Task: estimate the DD-PBE0 on HSE06 geometries result for a pair made of a Si vacancy defect and N at the C position in zinc-blende SiC (3C polytype, charge -1, spin 1, about C3v symmetry, nucleus: C with 3 Si at 1.82 to 1.83 Å, with the most spin, mean of 3 alike).
Answer: isotropic ¹³C hyperfine coupling a 62.6 MHz, axial ¹³C hyperfine coupling b (A∥ = a + 2b) 22.7 MHz and net spin on the atom (in its Voronoi cell) 0.522 electrons